{"compound": "SnI2O6F2", "system": "sheet", "method": "DFT (PBEsol)", "valence band maximum below the vacuum level [eV]": 7.34}
{"compound": "Ti2MnPt2CuAl2", "space_group": "No. 115", "method": "HISS", "density of states within about 0.4 eV of the Fermi energy [states/eV per atom]": 0.127}